Within PBEsol ΔSCF on r²SCAN+rVV10 geometries, a surface Rh atom (bonded to H and 9 Rh, and to C of the adsorbate; 0.1 Å above the adsorbate-free surface's top heavy atom) beside the adsorbed product of the step OMe* → O* + CH3* (earlier: OMe is adsorbed alone) on bare Rh(111) (coverage 1.01 per nm²) (remark: the product may have lower forms) is found to have a BE(Rh 3d5/2) relative to the Fermi edge with single-line experimental calibration of 306.92 eV and a Rh 3d5/2 CLS relative to the substrate component of -0.30 eV.